First-principles data

Formula  Symmetry  System  Functional  Remark  Result
cubic InAs  #216  point defect P_In, [defect] = 1×10²⁰ cm⁻³, q = +2, ignoring scattering from mobile carriers  HSE06 (partly with r2SCAN force constants) + T-matrix and Boltzmann transport  the same calculation in r2SCAN missed its lab check on dopants that give free carriers; the defect's scattering is probably a little low  mean phonon-defect scattering rate τ⁻¹ at 0.5 THz from the force-constant perturbation V_K alone 0.016 ns⁻¹; mean phonon-defect scattering rate τ⁻¹ at 1 THz from the force-constant perturbation V_K alone 0.69 ns⁻¹; mean phonon-defect scattering rate τ⁻¹ at 1.5 THz from the force-constant perturbation V_K alone 29 ns⁻¹; mean phonon-defect scattering rate τ⁻¹ at 2 THz from the force-constant perturbation V_K alone 71 ns⁻¹
amorphous In-Ga-Zn oxide (In:Ga:Zn = 1:3:6)  -  O atom (bonded to 2 In and 2 Zn; 3.08 Å from the defect) at an O vacancy (charge +2; the missing O was bonded to 2 In, 1 Ga and 1 Zn; nearest metals In at 2.0 Å, Zn at 2.2 Å, Ga at 2.3 Å, In at 2.7 Å and Zn at 3.3 Å)  LAK on r2SCAN geometries  such values missed their lab check; a learned potential made the glass; includes a lasting rearrangement of the glass  ¹⁷O quadrupole coupling constant (C_Q) -1.29 MHz
PF3 adsorbed on Si-terminated hexagonal MoSi2(10-11)  -  -  rev-vdW-DF2  this method missed its lab check  ΔE_ads (negative for stable adsorption) -1.07 eV; formation energy referenced to gas-phase HF, PH₃ and H₂ -2.47 eV
polar Pca2₁ ZrO₂ containing In on 6.25% of cation sites together with compensating O-site vacancies on 1.56% of O sites  -  biaxially strained (+2%) (001) film, one Zr₃₀In₂O₆₃ special quasi-random supercell, monodomain state, direction 1 the long axis and direction 3 the polar axis, with P measured from fluorite  DFT-LDA  not checked against measurements  piezoelectric modulus d33,f of a laterally clamped film along the surface normal -5.90 pm/V
zinc-blende ZnS  F-43m  vacancy of Zn, in its lowest form at each charge  hybrid DFT (HSE06)  not checked against measurements  relaxation volume of the defect with charge 0 2.4 Å3; biaxial strain coefficient of the defect formation energy ((001) plane, tensile positive), lowest value over all orientations, charge state 0 -45 meV/%; maximum dE_f/dε over defect orientations for biaxial tensile strain in the (001) plane, charge state 0 62 meV/%; minimum ∂E_form/∂ε over orientations, uniaxial tension along [110] with lateral relaxation, charge state 0 -23 meV/%; dE_f/dε for uniaxial stress ∥ [110] (ε > 0 in tension, q = 0, max. over orientations) 58 meV/%
amorphous In-Ga-Zn-O (In:Ga:Zn = 10:1:1)  -  O atom (bonded to 4 In at 2.10 to 2.25 Å), pristine structure from quench run 2  HSE06 on r2SCAN geometries  such values missed their lab check; a learned potential made the glass  ¹⁷O quadrupole coupling constant (C_Q) 2.02 MHz
gallium zinc oxide (amorphous, 1 Ga per 1 Zn)  -  O atom (bonded to 2 Ga and 1 Zn at 1.85 to 2.05 Å), pristine structure from quench run 2  HSE06 on r2SCAN geometries  such values missed their lab check; a learned potential made the glass  ¹⁷O quadrupole coupling constant (C_Q) 5.64 MHz
cleavage of the Si–H bond in Si(OH)F₂-H by aqueous HF  -  plus 3 explicit H2O, etchant conc. 1 M, proceeding associatively on a path other than the lowest found  DLPNO-CCSD(T)/CBS//B3LYP-D4 plus ωB97M-V/SMD solvation  this method missed its lab check  ΔG‡ at 25 °C (maximum rise in G from the reactants or any prior minimum) 75.7 kJ mol⁻¹
NH₃* + I* → NH₂* + HI* on Si-terminated NiSi₂(111)  -  -  r2SCAN+rVV10//rev-vdW-DF2  not checked against measurements  reaction energy at infinite separation of the adsorbed species 1.28 eV
a single W adatom on one layer of pseudomorphic Zn on Cu(100)  -  -  r2SCAN+rVV10  functionals disagree on its spin; the added element's arrangement is assumed  nearest-neighbor Zn distance at the saddle point of the minimum-barrier hop 2.50 Å; elevation above the unadsorbed surface's outermost atom at the activated state of the easiest hop 1.90 Å; Bader partial charge at the lowest-barrier hop's transition state 0.10 e; absolute value of the Hirshfeld-projected spin moment on the adatom, easiest-hop TS 3.88 Bohr magnetons
β-Si₃N₄(0001) with 6.0 × 10¹⁴ cm⁻² OH and 6.0 × 10¹⁴ cm⁻² NH  -  reaction O-H* + Mo(C6H6)2 → O-Mo(C6H6)(C6H6·H)*, 1.50 nm² of surface per supercell  r2SCAN+rVV10  the slab has a lower form  d_TS(H–C) of the bond formed in the reaction 1.13 Å; d_TS(Mo–O) of the bond formed in the reaction 3.09 Å; O–H separation at the saddle point for the bond that breaks 1.88 Å; lower bound on ν_imag of the transition state 195 cm-1; zero-point energy of the transition state less that of the separated reactants 0.01 eV
gaseous GaBr3(OMe2)  -  name: tribromo(dimethyl ether)gallium  binary-encounter-Bethe (BEB) theory on Hartree-Fock orbitals with an ωB97M-V threshold  not checked against measurements  peak electron-impact total ionization cross section (TICS) 20.8 Å²; electron energy at the ionization cross section maximum 70 eV